Computed values

| Compound | System | Functional | Remark | Result |
|---|---|---|---|---|
| A-type La2O3 | complex of nitrogen substituting for oxygen and germanium substituting for lanthanum, charge +3, spin 1/2, on the O site with 4 La at a mean 2.39 Å, about C1 symmetry, nucleus: O with 1 N at 1.35 Å and 5 La at 2.76 to 3.17 Å, 1.35 Å from the atom with the most spin | r²SCAN on HSE06 geometries | in a test radical the isotropic part was over 25% off the all-electron value | Fermi contact hyperfine coupling a_iso of ¹⁷O -44.5 MHz; ¹⁷O anisotropic hfi parameter (A∥ − a)/2 -50.1 MHz |
| bare Co(0001) surface | F atom (bonded to C; one of 6 alike) of intact adsorbed hexafluorobutadiene, adsorbate coverage of 1.19 per nm² | PBEsol ΔSCF on r²SCAN+rVV10 geometries | not checked against measurements | ΔEB(F 1s) + Φ(adsorbate-free surface), relative to the average over 6 F bonded to C in gaseous C4F6 -3.23 eV |
| oxygen vacancy with an added chlorine atom near the interface of Al2O3 deposited on Al0.25Ga0.75N(0001) | amorphous Al2O3 on Al0.25Ga0.75N(0001) (Ga face), interface no. 1, 0.8 Å from the interface into the Al2O3 | HSE06 hybrid DFT | one site in one model; a nearby site is lower; a lower state of another sort isn't counted; a lower structure may be missing; not checked against measurements | passivation energy referenced to molecular Cl2 (negative = exothermic, EF at mid-gap of Al0.25Ga0.75N) -0.96 eV; reaction energy for defect + HCl → passivated defect + 1/2 H2 (negative if exothermic), Fermi level at midgap of Al0.25Ga0.75N 0.02 eV |
| a single Ti adatom on hydroxylated monoclinic HfO2(-111), with 2.3 terminal OH and 2.3 bridging OH per nm² | including any reaction with the surface | r²SCAN+rVV10 | this method missed its lab check; may include a change of the surface itself; it reacts with the surface, and a lower structure may well be missing | Eb = E_slab + E_atom − E_slab+atom 2.55 eV |
| aqueous-phase scission of the aluminum–nitrogen bond in Al(OH)2(H2O)-NH2 (a molecular model for AlN) by HF | explicit solvation by 3 further H2O, 1 mol dm⁻³ etchant, mechanism in which the metal first coordinates the new ligand | PBE0-D3(BJ)/SMD//B3LYP-D4 | this method missed its lab check; includes the metal's uptake of water; the metal may hold too few waters | Gibbs free energy of association of the separated reactants into the reactant complex at 25 °C -0.7 kJ/mol; G(TS1) − G(separated reactants) for Al–F bond formation with H transfer at 25 °C 22.5 kJ/mol; Gibbs free energy of the intermediate (bond intact, new non-water ligand on the metal) relative to the separated reactants at 25 °C -32.3 kJ/mol; Gibbs free energy of TS2 (Al–N bond cleavage) relative to the separated reactants at 25 °C -1.6 kJ/mol; Gibbs free energy of the product complex relative to the separated reactants at 25 °C -50.1 kJ/mol |
| cleavage of the Si–C bond in SiF3-CH2Si(OH)3 (model cluster for SiC or SiCO) by aqueous F⁻ | 3 additional explicit H₂O, etchant at 1 mol L⁻¹, alternative pathway (associative) rather than the lowest found | ωB97M-V/C-PCM//B3LYP-D4 | this method missed its lab check; the vibrations don't confirm a saddle | Gibbs free energy of activation ΔG‡ at 25 °C for the greatest climb from the reactants or any previously reached minimum 129.5 kJ/mol |
| reaction of the OH⁻ anion with In(OH)2(H2O)–PH2 (model compound for InP) that cleaves the In–P linkage in water | 2 more waters included explicitly, 1 mol dm⁻³ etchant, proceeds by hydrolysis | ωB97M-V/C-PCM//B3LYP-D4 | this method missed its lab check; includes the metal's uptake of water; the metal may hold too few waters | Gibbs free energy of association of the separated reactants into the reactant complex at 25 °C -71.1 kJ/mol; G_rel(TS1), separated-reactant reference, In–P cleavage, 25 °C 37.6 kJ/mol; free energy of the intermediate referenced to the isolated reactants, bond broken with no new group other than water on the metal, T = 25 °C 27.7 kJ/mol; Gibbs free energy change from the isolated reactants to the second transition state (hydrogen transfer) at 25 °C 34.5 kJ/mol; Gibbs free energy of the product complex relative to the separated reactants at 25 °C -27.8 kJ/mol |
| monoclinic HfO2, space group P21/c, with Ti substituted on 6.25% of the cation sublattice | in-plane lattice fixed to the polar phase's (001) plane at +2% biaxial strain, most stable orientation of this phase, one Hf30Ti2O64 special quasirandom structure | DFT-LDA | not checked against measurements | energy relative to the polar o-phase (Pca2_1) film -84.7 meV per formula unit |